Calculated properties

- Fe$_5$WSi$_4$ [P4/mmm, no. 123], (110) slab, 3.8 Å thick film: HSE (remark: doubtful: it includes the strain energy of another functional's geometry) surface energy 1.6 J/m²
- BeCdSe$_2$ [I$\bar{4}$2d, no. 122], (110) slab, 4.0 Å thick film: DFT-LDA (remark: doubtful: it includes the strain energy of another functional's geometry) surface energy 0.6 J/m²